Computed values

Calculations on NaAg2AlCl6 in R3 with TASK yield a theoretical Eg^dir of 4.775 eV. With HSE, we obtain for MgSnS3 in C2/c, No. 15 a theoretical Eg^dir of 2.133 eV. With evGW0@r²SCAN, we obtain for antiperovskite Sr3GeO in Pnma, No. 62 (uniaxial strain ε = +2.4% along [010]) (remark: doubtful: the k-mesh, or the interpolation on it, may be too coarse) a theoretical Eg^dir of 0.727 eV. With B3PW91, we obtain for La2AgAs2O in C2/m (+1.6% uniaxial strain along [001]) a theoretical Eg^dir of 0.860 eV. With HSE, we obtain for NaCdF3 in R3c (-2% uniaxial strain along [11-20]) a theoretical Eg^dir of 5.528 eV, a median of the optical transition energies of 15.11 eV, a ΔE vs. the undeformed cell of 1.085 meV atom⁻¹ and a σ (uniaxial, tension positive) of -1.064 GPa. With r²SCAN0, we obtain for ordered Sr0.5Ca0.5Ge2O5 in P1, No. 1 a theoretical Eg^dir of 5.587 eV. With r²SCAN+rVV10, we obtain for CdTeMoO6 in P-42_1m, No. 113 (uniaxial strain ε = +3% along [110]) a theoretical Eg^dir of 3.503 eV. In experiments on unstrained CdTeMoO6 (tetragonal, P-421m), the band gap is 3.59 eV. Calculations on Cs2RbAsF6 in Fm-3m, No. 225 with r²SCAN yield a theoretical Eg^dir of 4.983 eV.